Relaxed structures from a DFT study of Mo substituting for Si at the coincidence interface of Si-terminated CoSi2(111) with Ta-terminated WC-type TaN(0001)

They can include metastable forms and reference structures, such as a clean host or a free molecule. Learned potentials proposed many of the starting structures, and made any amorphous part.

A periodic cell (Co35N36Si70Ta48), relaxed in r2SCAN with the first 45 atoms held:
189
Lattice="9.3964 3.255 0 -7.5171 6.51 0 -0.1639 0.9145 26.5371" pbc="T T T"
Si 1.687 0.742 0.128
Si -0.131 4.011 0.103
Si 3.576 4.045 0.129
Si 7.318 3.988 0.099
Si -3.946 4.058 0.101
Si -2.024 7.272 0.135
Si 1.707 7.274 0.096
N 1.868 2.199 21.622
N -0.972 2.737 21.575
N 6.531 3.838 21.599
N 3.727 4.382 21.619
N 0.939 4.903 21.608
N -1.88 5.462 21.583
N -4.708 6.033 21.604
N 5.61 6.568 21.572
N -2.832 8.194 21.626
N 2.803 7.103 21.67
N -0.011 7.632 21.677
N 1.852 9.805 21.669
Ta 0.573 3.221 23.025
Ta 5.259 4.99 23.018
Ta -3.072 6.56 23.031
Ta -2.212 3.837 23.082
Ta 8.086 4.396 23.073
Ta 2.438 5.461 23.113
Ta -0.325 5.97 23.085
Ta -5.94 7.055 23.11
Ta 4.397 7.661 23.074
Ta -1.253 8.77 23.114
Ta 3.425 2.756 23.169
Ta 1.547 8.18 23.328
Si 5.187 3.729 25.204
Si 1.699 3.808 25.207
Si 3.328 7.011 25.234
Si -0.369 7.232 25.238
Si -4.138 7.261 25.209
Si 1.672 10.322 25.232
Si -2.219 3.852 25.54
Co -0.35 2.758 25.626
Co -2.204 6.015 25.647
Co 5.301 6.028 25.629
Co -5.937 5.936 25.697
Co 1.456 6.027 25.702
Co -0.284 9.345 25.703
Co 3.421 2.764 26.134
Si -0.123 1.884 1.579
Si -5.756 5.137 1.594
Si -1.983 5.139 1.582
Si 1.747 5.15 1.591
Si 5.514 5.154 1.575
Si -0.114 8.41 1.591
Si 3.665 1.903 1.794
Co 1.745 0.799 2.377
Co -3.857 4.065 2.354
Co -0.111 4.056 2.357
Co 3.644 4.111 2.386
Co 7.404 4.083 2.351
Co -1.946 7.296 2.39
Co 1.763 7.326 2.359
Si 5.547 2.995 3.146
Si 3.656 6.273 3.15
Si -1.975 2.997 3.193
Si 1.773 2.992 3.179
Si -3.854 6.236 3.163
Si -0.076 6.221 3.186
Si 1.754 9.495 3.168
Si 1.838 0.863 4.689
Si -3.793 4.121 4.678
Si -0.045 4.111 4.678
Si 3.705 4.116 4.692
Si 7.488 4.144 4.675
Si -1.908 7.362 4.693
Si 1.817 7.373 4.683
Co 5.619 3.039 5.418
Co 3.712 6.3 5.429
Co 1.828 3.031 5.482
Co -1.901 3.067 5.521
Co -3.786 6.299 5.451
Co -0.041 6.264 5.497
Co 1.846 9.565 5.461
Si 3.736 1.975 6.205
Si -5.663 5.212 6.205
Si 1.861 5.207 6.249
Si 5.599 5.217 6.18
Si -0.017 8.458 6.199
Si -0.025 1.966 6.283
Si -1.915 5.234 6.312
Si 5.696 3.077 7.68
Si 3.77 6.325 7.715
Si -3.755 6.394 7.71
Si 1.956 9.59 7.746
Si 1.904 3.089 7.78
Si -1.82 3.156 7.824
Si 0.009 6.268 7.798
Co 3.843 2.071 8.509
Co -5.576 5.232 8.517
Co 5.661 5.256 8.476
Co 0.098 8.46 8.505
Co 1.927 5.244 8.572
Co 0.052 2.013 8.677
Co -1.962 5.355 8.692
Si 7.517 4.139 9.039
Si -3.723 4.108 9.302
Si 3.846 4.205 9.313
Si -5.501 7.421 9.258
Si 1.989 7.407 9.298
Si -1.764 7.522 9.282
Si 0.008 4.263 9.459
Si 5.904 5.284 10.74
Si 4.078 2.142 10.774
Si -5.413 5.222 10.782
Si 2.12 5.28 10.831
Si -3.095 6.135 10.834
Si 0.224 8.531 10.763
Si 0.451 2.095 10.869
Co 7.934 4.218 11.201
Co -5.076 7.331 11.577
Co 2.244 7.466 11.713
Co -3.485 4.106 11.839
Co 4.041 4.171 11.804
Co 0.349 4.3 11.884
Co -1.674 7.591 11.964
Si -1.476 2.862 12.232
Si 4.039 6.29 12.174
Si 0.388 6.582 12.195
Si 2.159 9.674 12.217
Si 2.136 3.04 12.254
Si 6.131 3.344 12.253
Si -1.632 5.271 12.363
Ta 2.42 5.417 14.178
Ta 3.443 2.696 14.344
Ta 8.062 4.323 14.264
Ta 5.244 4.896 14.281
Ta -3.201 6.502 14.297
Ta 4.315 7.665 14.332
Ta 1.508 8.125 14.331
Ta 0.531 3.262 14.371
Ta -2.306 3.808 14.434
Ta -5.977 7.11 14.357
Ta -1.291 8.62 14.44
Ta -0.388 5.954 14.456
N 1.84 2.207 15.812
N -1.006 2.712 15.823
N 6.516 3.81 15.791
N 3.712 4.362 15.758
N 0.899 4.873 15.821
N -4.755 6.003 15.822
N 5.55 6.535 15.825
N 2.757 7.059 15.772
N -2.863 8.129 15.847
N 1.828 9.776 15.785
N -1.961 5.441 15.861
N -0.035 7.599 15.875
Ta 8.096 4.355 17.248
Ta 5.274 4.905 17.241
Ta 2.463 5.444 17.232
Ta 3.401 2.735 17.258
Ta 0.584 3.27 17.266
Ta -2.246 3.812 17.28
Ta -0.354 5.983 17.295
Ta -3.183 6.533 17.27
Ta -6 7.076 17.263
Ta 4.329 7.617 17.255
Ta 1.523 8.156 17.273
Ta -1.295 8.701 17.288
N 1.846 2.195 18.718
N -0.979 2.729 18.712
N 6.538 3.825 18.709
N 3.715 4.37 18.703
N 0.913 4.908 18.714
N -1.916 5.452 18.723
N -4.742 5.995 18.713
N 5.589 6.538 18.709
N 2.778 7.08 18.72
N -0.028 7.623 18.743
N -2.859 8.17 18.723
N 1.839 9.786 18.724
Ta 3.416 2.748 20.183
Ta 0.602 3.284 20.16
Ta -2.223 3.83 20.159
Ta 8.11 4.364 20.17
Ta 5.288 4.915 20.151
Ta 2.479 5.462 20.178
Ta -0.33 6 20.185
Ta -3.16 6.549 20.165
Ta -5.984 7.086 20.184
Ta 4.349 7.637 20.172
Ta 1.539 8.171 20.228
Ta -1.28 8.713 20.19

A periodic cell (Co35MoN36Si69Ta48), relaxed in r2SCAN with the first 45 atoms held:
189
Lattice="9.3964 3.255 0 -7.5171 6.51 0 -0.1639 0.9145 26.5371" pbc="T T T"
Si 1.687 0.742 0.128
Si -0.131 4.011 0.103
Si 3.576 4.045 0.129
Si 7.318 3.988 0.099
Si -3.946 4.058 0.101
Si -2.024 7.272 0.135
Si 1.707 7.274 0.096
N 1.868 2.199 21.622
N -0.972 2.737 21.575
N 6.531 3.838 21.599
N 3.727 4.382 21.619
N 0.939 4.903 21.608
N -1.88 5.462 21.583
N -4.708 6.033 21.604
N 5.61 6.568 21.572
N -2.832 8.194 21.626
N 2.803 7.103 21.67
N -0.011 7.632 21.677
N 1.852 9.805 21.669
Ta 0.573 3.221 23.025
Ta 5.259 4.99 23.018
Ta -3.072 6.56 23.031
Ta -2.212 3.837 23.082
Ta 8.086 4.396 23.073
Ta 2.438 5.461 23.113
Ta -0.325 5.97 23.085
Ta -5.94 7.055 23.11
Ta 4.397 7.661 23.074
Ta -1.253 8.77 23.114
Ta 3.425 2.756 23.169
Ta 1.547 8.18 23.328
Si 5.187 3.729 25.204
Si 1.699 3.808 25.207
Si 3.328 7.011 25.234
Si -0.369 7.232 25.238
Si -4.138 7.261 25.209
Si 1.672 10.322 25.232
Si -2.219 3.852 25.54
Co -0.35 2.758 25.626
Co -2.204 6.015 25.647
Co 5.301 6.028 25.629
Co -5.937 5.936 25.697
Co 1.456 6.027 25.702
Co -0.284 9.345 25.703
Co 3.421 2.764 26.134
Si -0.173 1.841 1.574
Si -5.806 5.098 1.583
Si -2.036 5.107 1.578
Si 1.704 5.107 1.586
Si 5.464 5.115 1.573
Si -0.16 8.365 1.587
Si 3.593 1.849 1.79
Co -3.918 4.023 2.342
Co -0.168 4.01 2.348
Co 7.345 4.028 2.344
Co 1.713 7.273 2.349
Co 1.677 0.744 2.38
Co 3.592 4.058 2.38
Co -2.008 7.256 2.387
Si -2.047 2.937 3.144
Si 3.597 6.216 3.15
Si 1.706 2.935 3.155
Si 5.482 2.943 3.154
Si -3.921 6.182 3.153
Si -0.141 6.169 3.159
Si 1.685 9.432 3.152
Si -3.924 4.027 4.661
Si -0.163 4.014 4.67
Si 3.598 4.02 4.684
Si 7.356 4.031 4.666
Si -5.804 7.272 4.686
Si -2.031 7.277 4.691
Si 1.712 7.271 4.669
Co -2.052 2.948 5.44
Co 1.721 2.929 5.442
Co 5.488 2.944 5.44
Co -3.914 6.199 5.439
Co 3.597 6.189 5.433
Co 1.709 9.443 5.441
Co -0.159 6.178 5.452
Si -0.171 1.856 6.201
Si 3.61 1.856 6.214
Si -2.04 5.109 6.237
Si 1.724 5.102 6.21
Si 5.475 5.109 6.224
Si -0.162 8.353 6.218
Si 3.603 8.356 6.175
Si 1.722 2.928 7.727
Si 5.497 2.944 7.724
Si -2.067 2.961 7.736
Si -3.884 6.216 7.722
Si -0.162 6.181 7.744
Si 3.6 6.168 7.726
Si 1.723 9.442 7.728
Co -0.208 1.879 8.532
Co 3.641 1.877 8.533
Co 1.719 5.085 8.518
Co -0.162 8.349 8.534
Co 3.657 8.344 8.461
Co -2.048 5.122 8.575
Co 5.467 5.098 8.552
Si -5.796 7.276 9.144
Si 1.764 7.282 9.21
Si -3.883 3.998 9.337
Si 3.588 4.024 9.329
Si 7.325 3.996 9.31
Si -0.168 4.069 9.338
Si -2.027 7.271 9.338
Si 3.712 8.34 10.714
Si 3.643 1.813 10.783
Mo -0.168 1.869 10.847
Si 1.749 5.114 10.775
Si 5.48 5.076 10.815
Si -0.164 8.333 10.776
Si -2.032 5.12 10.851
Co -5.765 7.268 11.373
Co 1.851 7.316 11.474
Co 7.288 3.874 11.734
Co -3.808 3.941 11.826
Co -0.14 4.128 11.801
Co 3.573 4.076 11.77
Co -2.049 7.195 11.912
Si 0.048 6.38 12.122
Si 5.338 2.913 12.185
Si 3.659 6.256 12.153
Si 1.837 9.46 12.242
Si -1.986 2.774 12.258
Si 1.791 2.843 12.258
Si -4.109 6.147 12.269
Ta 5.307 4.942 14.146
Ta 3.446 2.798 14.314
Ta 8.134 4.359 14.31
Ta 2.449 5.449 14.297
Ta -5.939 7.12 14.26
Ta 4.381 7.667 14.33
Ta 0.53 3.302 14.399
Ta -2.239 3.899 14.432
Ta 1.547 8.104 14.37
Ta -1.205 8.682 14.369
Ta -0.401 5.971 14.453
Ta -3.093 6.59 14.475
N 1.867 2.224 15.792
N -0.989 2.744 15.844
N 6.562 3.85 15.763
N 3.74 4.392 15.752
N -4.722 6.024 15.818
N 5.594 6.561 15.795
N 2.804 7.071 15.813
N 1.867 9.793 15.785
N 0.911 4.906 15.862
N -1.917 5.476 15.93
N -0.007 7.624 15.873
N -2.819 8.207 15.856
Ta 5.301 4.926 17.218
Ta -5.975 7.096 17.249
Ta 3.428 2.761 17.254
Ta 0.606 3.289 17.275
Ta -2.223 3.832 17.288
Ta 8.123 4.378 17.251
Ta 2.488 5.464 17.256
Ta -0.329 6.008 17.312
Ta -3.161 6.564 17.303
Ta 4.354 7.637 17.258
Ta 1.551 8.178 17.28
Ta -1.269 8.731 17.276
N 1.865 2.207 18.715
N -0.964 2.744 18.719
N 6.554 3.843 18.704
N 3.738 4.383 18.705
N 0.929 4.922 18.726
N -1.897 5.467 18.738
N -4.729 6.012 18.719
N 5.606 6.549 18.706
N 2.796 7.095 18.731
N -0.012 7.643 18.745
N -2.838 8.194 18.73
N 1.859 9.803 18.725
Ta 5.298 4.924 20.147
Ta 3.425 2.757 20.183
Ta 0.611 3.291 20.163
Ta -2.214 3.837 20.162
Ta 8.118 4.372 20.17
Ta 2.489 5.47 20.183
Ta -0.321 6.01 20.191
Ta -3.151 6.559 20.172
Ta -5.975 7.094 20.182
Ta 4.359 7.645 20.173
Ta 1.548 8.18 20.231
Ta -1.271 8.723 20.189

A periodic cell (Co35MoN36Si69Ta48), relaxed in r2SCAN with the first 45 atoms held:
189
Lattice="9.3964 3.255 0 -7.5171 6.51 0 -0.1639 0.9145 26.5371" pbc="T T T"
Si 1.687 0.742 0.128
Si -0.131 4.011 0.103
Si 3.576 4.045 0.129
Si 7.318 3.988 0.099
Si -3.946 4.058 0.101
Si -2.024 7.272 0.135
Si 1.707 7.274 0.096
N 1.868 2.199 21.622
N -0.972 2.737 21.575
N 6.531 3.838 21.599
N 3.727 4.382 21.619
N 0.939 4.903 21.608
N -1.88 5.462 21.583
N -4.708 6.033 21.604
N 5.61 6.568 21.572
N -2.832 8.194 21.626
N 2.803 7.103 21.67
N -0.011 7.632 21.677
N 1.852 9.805 21.669
Ta 0.573 3.221 23.025
Ta 5.259 4.99 23.018
Ta -3.072 6.56 23.031
Ta -2.212 3.837 23.082
Ta 8.086 4.396 23.073
Ta 2.438 5.461 23.113
Ta -0.325 5.97 23.085
Ta -5.94 7.055 23.11
Ta 4.397 7.661 23.074
Ta -1.253 8.77 23.114
Ta 3.425 2.756 23.169
Ta 1.547 8.18 23.328
Si 5.187 3.729 25.204
Si 1.699 3.808 25.207
Si 3.328 7.011 25.234
Si -0.369 7.232 25.238
Si -4.138 7.261 25.209
Si 1.672 10.322 25.232
Si -2.219 3.852 25.54
Co -0.35 2.758 25.626
Co -2.204 6.015 25.647
Co 5.301 6.028 25.629
Co -5.937 5.936 25.697
Co 1.456 6.027 25.702
Co -0.284 9.345 25.703
Co 3.421 2.764 26.134
Si -0.174 1.835 1.571
Si -5.807 5.09 1.583
Si -2.037 5.1 1.579
Si 1.701 5.102 1.586
Si 5.463 5.108 1.572
Si -0.161 8.36 1.586
Si 3.591 1.841 1.791
Co -3.92 4.013 2.342
Co -0.171 4.003 2.346
Co 7.345 4.022 2.341
Co 1.676 0.735 2.378
Co 3.588 4.051 2.379
Co -2.01 7.25 2.384
Co 1.71 7.267 2.35
Si -2.049 2.928 3.149
Si 5.479 2.935 3.15
Si -3.922 6.171 3.148
Si 3.594 6.208 3.148
Si 1.702 2.925 3.153
Si -0.144 6.161 3.157
Si 1.684 9.425 3.154
Si -3.925 4.006 4.659
Si -0.167 4.003 4.667
Si 3.59 3.999 4.686
Si 7.352 4.014 4.661
Si -5.805 7.252 4.684
Si -2.038 7.265 4.689
Si 1.71 7.256 4.67
Co -2.05 2.928 5.444
Co 1.71 2.907 5.441
Co 5.482 2.929 5.432
Co -3.913 6.176 5.431
Co 3.593 6.165 5.432
Co 1.708 9.427 5.441
Co -0.167 6.17 5.45
Si -0.18 1.833 6.204
Si 3.602 1.836 6.211
Si -2.039 5.085 6.233
Si 1.713 5.081 6.203
Si 5.476 5.095 6.223
Si -0.165 8.343 6.218
Si 3.596 8.338 6.169
Si -2.066 2.933 7.744
Si 1.707 2.898 7.724
Si 5.492 2.932 7.713
Si 3.59 6.14 7.722
Si -3.896 6.179 7.709
Si -0.163 6.156 7.742
Si 1.713 9.412 7.73
Co -0.208 1.831 8.522
Co 3.644 1.848 8.54
Co 1.71 5.049 8.51
Co -0.17 8.336 8.534
Co 3.644 8.308 8.456
Co -2.044 5.093 8.571
Co 5.466 5.088 8.552
Si -5.803 7.244 9.133
Si 1.74 7.245 9.199
Si -3.898 3.991 9.335
Si -0.173 3.994 9.33
Si 3.59 4.023 9.331
Si 7.326 3.984 9.305
Si -2.012 7.24 9.328
Si 3.613 8.305 10.696
Si -0.229 1.805 10.77
Si -2.06 5.073 10.837
Si 1.698 5.083 10.76
Si 5.455 5.077 10.814
Si -0.179 8.347 10.783
Mo 3.584 1.783 10.859
Co -5.865 7.224 11.37
Co 1.765 7.292 11.475
Co -3.83 3.904 11.81
Co 7.25 3.892 11.773
Co -0.198 4.062 11.754
Co 3.509 4.072 11.774
Co -2.117 7.164 11.944
Si -0.033 6.299 12.065
Si -1.961 2.741 12.231
Si 5.337 2.945 12.212
Si 3.605 6.268 12.169
Si 1.765 9.48 12.243
Si 1.662 2.799 12.263
Si -4.189 6.061 12.294
Ta 5.321 4.948 14.143
Ta 3.435 2.793 14.29
Ta 8.125 4.367 14.341
Ta 2.451 5.455 14.323
Ta -5.963 7.118 14.254
Ta 4.396 7.662 14.341
Ta 0.531 3.322 14.421
Ta -2.223 3.904 14.406
Ta -0.386 5.992 14.444
Ta 1.553 8.109 14.372
Ta -1.208 8.683 14.378
Ta -3.1 6.603 14.463
N 3.743 4.389 15.749
N 1.864 2.227 15.787
N -0.991 2.751 15.85
N 6.559 3.851 15.774
N -4.72 6.026 15.816
N 5.603 6.563 15.792
N 2.806 7.079 15.821
N 1.869 9.797 15.792
N 0.916 4.919 15.873
N -1.917 5.486 15.915
N -0.005 7.629 15.88
N -2.822 8.211 15.852
Ta 5.301 4.929 17.219
Ta -5.973 7.1 17.249
Ta 3.428 2.764 17.25
Ta 0.606 3.294 17.279
Ta -2.222 3.838 17.283
Ta 8.123 4.382 17.259
Ta 2.49 5.468 17.262
Ta -0.329 6.012 17.312
Ta -3.161 6.567 17.299
Ta 4.358 7.64 17.26
Ta 1.553 8.182 17.285
Ta -1.269 8.734 17.279
N 1.866 2.209 18.715
N -0.965 2.747 18.72
N 6.553 3.846 18.706
N 3.739 4.385 18.706
N 0.929 4.926 18.729
N -1.897 5.469 18.735
N -4.728 6.015 18.719
N 5.608 6.552 18.705
N 2.798 7.098 18.734
N -0.011 7.645 18.747
N -2.839 8.196 18.729
N 1.86 9.806 18.728
Ta 5.299 4.925 20.148
Ta 3.426 2.758 20.183
Ta 0.611 3.292 20.164
Ta -2.214 3.839 20.161
Ta 8.118 4.374 20.172
Ta 2.49 5.471 20.185
Ta -0.322 6.011 20.191
Ta -3.151 6.56 20.171
Ta -5.974 7.096 20.182
Ta 4.36 7.646 20.173
Ta 1.548 8.181 20.232
Ta -1.271 8.723 20.19

A periodic cell (Co35MoN36Si69Ta48), relaxed in r2SCAN with the first 45 atoms held:
189
Lattice="9.3964 3.255 0 -7.5171 6.51 0 -0.1639 0.9145 26.5371" pbc="T T T"
Si 1.687 0.742 0.128
Si -0.131 4.011 0.103
Si 3.576 4.045 0.129
Si 7.318 3.988 0.099
Si -3.946 4.058 0.101
Si -2.024 7.272 0.135
Si 1.707 7.274 0.096
N 1.868 2.199 21.622
N -0.972 2.737 21.575
N 6.531 3.838 21.599
N 3.727 4.382 21.619
N 0.939 4.903 21.608
N -1.88 5.462 21.583
N -4.708 6.033 21.604
N 5.61 6.568 21.572
N -2.832 8.194 21.626
N 2.803 7.103 21.67
N -0.011 7.632 21.677
N 1.852 9.805 21.669
Ta 0.573 3.221 23.025
Ta 5.259 4.99 23.018
Ta -3.072 6.56 23.031
Ta -2.212 3.837 23.082
Ta 8.086 4.396 23.073
Ta 2.438 5.461 23.113
Ta -0.325 5.97 23.085
Ta -5.94 7.055 23.11
Ta 4.397 7.661 23.074
Ta -1.253 8.77 23.114
Ta 3.425 2.756 23.169
Ta 1.547 8.18 23.328
Si 5.187 3.729 25.204
Si 1.699 3.808 25.207
Si 3.328 7.011 25.234
Si -0.369 7.232 25.238
Si -4.138 7.261 25.209
Si 1.672 10.322 25.232
Si -2.219 3.852 25.54
Co -0.35 2.758 25.626
Co -2.204 6.015 25.647
Co 5.301 6.028 25.629
Co -5.937 5.936 25.697
Co 1.456 6.027 25.702
Co -0.284 9.345 25.703
Co 3.421 2.764 26.134
Si -0.161 1.747 1.579
Si -2.016 5.012 1.585
Si 1.723 5.011 1.593
Si 5.483 5.023 1.579
Si -0.136 8.269 1.589
Si 3.604 8.262 1.587
Si 3.62 1.717 1.797
Co -3.909 3.918 2.349
Co -0.142 3.897 2.353
Co 3.623 3.938 2.38
Co 7.361 3.915 2.35
Co -5.823 7.147 2.385
Co -1.973 7.143 2.401
Co 1.741 7.16 2.366
Si -2.029 2.818 3.138
Si 1.742 2.811 3.175
Si 5.51 2.807 3.183
Si -0.107 6.037 3.191
Si -3.893 6.058 3.162
Si 3.628 6.078 3.186
Si 1.711 9.307 3.157
Si -3.889 3.803 4.669
Si -0.105 3.786 4.669
Si 3.661 3.786 4.693
Si 7.389 3.785 4.669
Si -5.755 7.049 4.687
Si -1.959 7.025 4.704
Si 1.776 7.032 4.689
Co -2.017 2.701 5.423
Co 1.804 2.7 5.475
Co 5.533 2.672 5.489
Co -0.072 5.92 5.497
Co 3.654 5.924 5.509
Co -3.865 5.974 5.45
Co 1.758 9.192 5.452
Si -0.115 1.617 6.103
Si -1.989 4.851 6.19
Si 3.662 8.108 6.187
Si 3.665 1.582 6.302
Si 1.795 4.832 6.305
Si 5.532 4.833 6.262
Si -0.098 8.08 6.252
Si -2.018 2.552 7.703
Si 1.828 2.564 7.745
Si 5.538 2.588 7.738
Si -3.834 5.853 7.73
Si 1.8 8.969 7.736
Si -0.055 5.842 7.785
Si 3.678 5.763 7.821
Co -0.113 1.411 8.354
Co -1.993 4.728 8.496
Co 3.721 7.919 8.484
Co 5.583 4.696 8.636
Co -0.079 7.963 8.552
Co 1.803 4.671 8.72
Co -3.832 7.983 8.687
Si -0.154 3.575 8.996
Si -5.738 6.866 9.052
Si 7.559 3.634 9.323
Si -3.778 3.622 9.353
Si 3.712 3.641 9.409
Si -1.922 6.759 9.367
Si 1.812 6.937 9.395
Mo 5.698 2.415 10.383
Si 0.027 1.44 10.616
Si 3.823 8.047 10.714
Si -1.739 4.693 10.789
Si 5.765 4.84 10.934
Si 2.195 4.876 10.928
Co 0.309 3.622 11.123
Co -5.429 7.056 11.232
Co 7.603 3.748 11.838
Co 2.077 7.045 11.829
Co -3.493 3.63 11.856
Co 3.928 3.83 12.008
Si -0.01 7.957 12.032
Si -3.433 8.055 12.111
Si 1.91 2.561 12.226
Si -1.43 2.669 12.234
Si 0.318 5.491 12.221
Si -3.912 5.737 12.247
Si 3.955 6.003 12.241
Co -1.737 6.517 12.209
Si 2.209 9.364 12.192
Ta 0.528 3.396 14.286
Ta -2.252 3.975 14.323
Ta 5.334 4.987 14.268
Ta 2.419 5.525 14.303
Ta -5.942 7.163 14.29
Ta 4.345 7.692 14.301
Ta -1.297 8.814 14.261
Ta 3.4 2.85 14.384
Ta 8.126 4.418 14.355
Ta 1.514 8.243 14.373
Ta -0.396 6.146 14.476
Ta -3.165 6.683 14.471
N 1.825 2.278 15.797
N -0.992 2.825 15.784
N 6.554 3.904 15.793
N 3.735 4.466 15.787
N 0.892 4.983 15.821
N -4.743 6.062 15.822
N 5.602 6.622 15.774
N 2.769 7.136 15.803
N -2.853 8.275 15.848
N 1.868 9.861 15.808
N -1.922 5.541 15.877
N -0.043 7.739 15.856
Ta 0.59 3.344 17.247
Ta 5.291 4.978 17.233
Ta 4.346 7.683 17.248
Ta 3.408 2.813 17.268
Ta -2.228 3.888 17.255
Ta 8.113 4.433 17.253
Ta 2.472 5.516 17.253
Ta -0.344 6.063 17.297
Ta -3.17 6.606 17.294
Ta -5.988 7.143 17.257
Ta 1.536 8.231 17.282
Ta -1.285 8.785 17.266
N 1.85 2.244 18.712
N -0.971 2.785 18.703
N 6.548 3.877 18.704
N 3.726 4.422 18.709
N 0.916 4.957 18.716
N -1.905 5.498 18.725
N -4.735 6.042 18.715
N 5.604 6.588 18.699
N 2.788 7.13 18.725
N -0.022 7.679 18.74
N -2.846 8.226 18.726
N 1.851 9.837 18.727
Ta 5.294 4.943 20.149
Ta 3.42 2.774 20.185
Ta 0.605 3.311 20.156
Ta -2.218 3.856 20.153
Ta 8.114 4.392 20.168
Ta 2.483 5.489 20.182
Ta -0.327 6.028 20.186
Ta -3.155 6.576 20.168
Ta -5.979 7.112 20.183
Ta 4.356 7.662 20.17
Ta 1.543 8.197 20.23
Ta -1.276 8.74 20.187

A periodic cell (Co35N36Si70Ta48), relaxed in r2SCAN with the first 45 atoms held:
189
Lattice="9.3964 3.255 0 -7.5171 6.51 0 -0.1639 0.9145 26.5371" pbc="T T T"
Si 1.687 0.742 0.128
Si -0.131 4.011 0.103
Si 3.576 4.045 0.129
Si 7.318 3.988 0.099
Si -3.946 4.058 0.101
Si -2.024 7.272 0.135
Si 1.707 7.274 0.096
N 1.868 2.199 21.622
N -0.972 2.737 21.575
N 6.531 3.838 21.599
N 3.727 4.382 21.619
N 0.939 4.903 21.608
N -1.88 5.462 21.583
N -4.708 6.033 21.604
N 5.61 6.568 21.572
N -2.832 8.194 21.626
N 2.803 7.103 21.67
N -0.011 7.632 21.677
N 1.852 9.805 21.669
Ta 0.573 3.221 23.025
Ta 5.259 4.99 23.018
Ta -3.072 6.56 23.031
Ta -2.212 3.837 23.082
Ta 8.086 4.396 23.073
Ta 2.438 5.461 23.113
Ta -0.325 5.97 23.085
Ta -5.94 7.055 23.11
Ta 4.397 7.661 23.074
Ta -1.253 8.77 23.114
Ta 3.425 2.756 23.169
Ta 1.547 8.18 23.328
Si 5.187 3.729 25.204
Si 1.699 3.808 25.207
Si 3.328 7.011 25.234
Si -0.369 7.232 25.238
Si -4.138 7.261 25.209
Si 1.672 10.322 25.232
Si -2.219 3.852 25.54
Co -0.35 2.758 25.626
Co -2.204 6.015 25.647
Co 5.301 6.028 25.629
Co -5.937 5.936 25.697
Co 1.456 6.027 25.702
Co -0.284 9.345 25.703
Co 3.421 2.764 26.134
Si -0.162 1.785 1.57
Si -2.021 5.053 1.571
Si 1.718 5.052 1.58
Si 5.483 5.057 1.567
Si -0.15 8.308 1.584
Si 3.595 8.297 1.58
Si 3.605 1.762 1.794
Co -3.907 3.961 2.329
Co -0.147 3.951 2.336
Co 7.362 3.96 2.34
Co 1.719 7.205 2.349
Co 1.683 0.671 2.381
Co 3.616 3.982 2.364
Co -1.995 7.184 2.388
Si -2.028 2.87 3.107
Si 1.727 2.86 3.135
Si 3.613 6.141 3.115
Si 5.504 2.857 3.16
Si -3.909 6.099 3.159
Si -0.13 6.094 3.174
Si 1.699 9.349 3.172
Si -3.89 3.893 4.638
Si -0.117 3.894 4.644
Si 3.647 3.862 4.668
Si 7.382 3.87 4.651
Si -5.786 7.106 4.68
Si -2.009 7.116 4.688
Si 1.738 7.129 4.66
Co -2.004 2.804 5.379
Co 1.774 2.774 5.41
Co 3.635 6.038 5.389
Co 5.526 2.758 5.454
Co -3.892 6.042 5.453
Co -0.132 6.048 5.484
Co 1.721 9.267 5.48
Si -0.13 1.706 6.102
Si 1.764 4.944 6.148
Si 5.526 4.955 6.135
Si 3.641 1.678 6.235
Si -2.007 4.943 6.211
Si 3.627 8.183 6.194
Si -0.13 8.179 6.293
Si -1.975 2.722 7.66
Si 1.775 2.723 7.672
Si 5.54 2.711 7.706
Si -3.885 5.945 7.727
Si 3.661 5.966 7.671
Si -0.131 5.989 7.784
Si 1.763 9.126 7.768
Co -0.099 1.594 8.368
Co 1.777 4.911 8.436
Co 5.565 4.902 8.424
Co -2.029 4.837 8.548
Co 3.67 8.049 8.519
Co 3.657 1.611 8.56
Co -0.145 8.139 8.68
Si 3.686 3.81 9.013
Si -0.092 3.751 9.12
Si -5.746 7.01 9.057
Si 7.448 3.819 9.153
Si -2.004 6.946 9.198
Si -3.844 3.698 9.341
Si 1.778 7.001 9.422
Si -0.032 1.39 10.62
Si 1.92 4.654 10.637
Si 5.61 4.628 10.694
Si -1.938 4.662 10.825
Si 3.774 7.939 10.768
Si -1.696 8.537 10.928
Co 3.76 3.238 11.159
Co -0.045 3.52 11.338
Co -5.479 6.96 11.258
Co 7.517 3.461 11.491
Co 5.527 6.633 11.849
Co 2.164 6.825 11.925
Si -1.852 2.375 12.132
Si 1.751 2.487 12.178
Si 3.774 5.241 12.229
Si -3.87 5.556 12.237
Co -1.745 6.496 12.241
Si 2.142 9.258 12.179
Si 0.374 5.372 12.3
Si 0.136 7.802 12.297
Si -3.603 7.864 12.279
Ta 3.401 2.875 14.319
Ta 0.543 3.361 14.307
Ta -2.242 3.909 14.268
Ta 8.109 4.372 14.349
Ta 5.313 4.973 14.325
Ta -5.95 7.134 14.278
Ta 4.335 7.643 14.295
Ta -1.285 8.776 14.318
Ta 2.411 5.533 14.412
Ta -0.389 6.109 14.504
Ta -3.162 6.638 14.492
Ta 1.568 8.2 14.45
N 1.845 2.258 15.778
N -0.998 2.78 15.777
N 6.562 3.876 15.823
N 3.736 4.448 15.813
N -4.741 6.027 15.82
N 5.611 6.595 15.78
N -2.857 8.254 15.845
N 1.878 9.846 15.828
N 0.889 4.956 15.863
N -1.919 5.502 15.877
N 2.784 7.113 15.868
N -0.041 7.71 15.883
Ta 3.413 2.793 17.263
Ta 0.594 3.321 17.254
Ta -2.224 3.864 17.25
Ta 8.12 4.412 17.26
Ta 5.297 4.957 17.252
Ta 2.475 5.495 17.292
Ta -0.346 6.039 17.316
Ta -3.167 6.585 17.297
Ta -5.979 7.125 17.258
Ta 4.355 7.665 17.263
Ta 1.541 8.213 17.312
Ta -1.284 8.763 17.284
N 1.854 2.23 18.713
N -0.969 2.77 18.706
N 6.551 3.862 18.715
N 3.73 4.402 18.722
N 0.915 4.939 18.731
N -1.906 5.481 18.729
N -4.731 6.031 18.721
N 5.61 6.576 18.706
N 2.793 7.119 18.744
N -2.847 8.211 18.73
N 1.856 9.828 18.737
N -0.022 7.665 18.754
Ta 3.421 2.766 20.187
Ta 0.606 3.302 20.16
Ta -2.216 3.848 20.155
Ta 8.116 4.385 20.173
Ta 5.296 4.936 20.156
Ta 2.485 5.48 20.194
Ta -0.326 6.02 20.193
Ta -3.154 6.568 20.171
Ta -5.977 7.106 20.185
Ta 4.359 7.656 20.177
Ta 1.544 8.191 20.24
Ta -1.275 8.733 20.194
